Simulation summary

NaZnP (space group P4/nmm) by HSE06 → computed bandgap energy 1.77 eV